Computed values

PBE gives the (11-20) surface of In2PAs (R3m) (6.4 Å film) a surface energy per unit area of 0.54 J/m².

SevenNet-0+D3(BJ) (machine-learned potential) predicts that In₂GaAs₃ (010) (Cc) (12.6 Å slab) has a surface energy per unit area of 0.66 J/m².

PBE+D3(BJ) gives ordered ZnS₀.₅Se₀.₅ (010) (Pmc2₁) (6.7 Å slab) (remark: doubtful: it includes the strain energy of another functional's geometry) a surface energy per unit area of 0.52 J/m².

PBEsol gives ordered Hf₀.₅Ti₀.₅O₂ (001) (P2/c) (5.0 Å slab) a surface energy per unit area of 1.19 J/m².

PBEsol gives RuCoAl₄ (112̄0) (R3̄m) (4.1 Å slab) (remark: doubtful: it includes the strain energy of another functional's geometry) a surface energy per unit area of 1.62 J/m².

PET-MAD-S 1.6 (machine-learned potential) gives HfTi₂N₃ (101̄0) (P3̄m1) (5.3 Å slab) a surface energy per unit area of 2.92 J/m².

PBE predicts that NaLaOSe (112̄0) (R3m) (4.0 Å slab) has a surface energy per unit area of 0.33 J/m².

SevenNet-0 (machine-learned potential) predicts that ordered Mg₀.₇₅Zn₀.₂₅O (112̄0) (R3̄m) (6.0 Å slab) has a surface energy per unit area of 1.92 J/m².

PBE gives Hf₅C₂N₃ (110) (I4/mmm) (9.1 Å slab) (remark: doubtful: it includes the strain energy of another functional's geometry) a surface energy per unit area of 1.64 J/m².

PET-OMAD-S (machine-learned potential) predicts that Ta₃CN₂ (010) (Amm2) (9.2 Å slab) has a surface energy per unit area of 3.19 J/m².

PBE predicts that WC-type vanadium mononitride (112̄0) (6.8 Å slab) (remark: doubtful: it includes the strain energy of another functional's geometry) has a surface energy per unit area of 3.30 J/m².

PBEsol gives a (010) slab of TiSi (titanium monosilicide) (Cmmm) (8.3 Å slab) a surface energy per unit area of 1.40 J/m².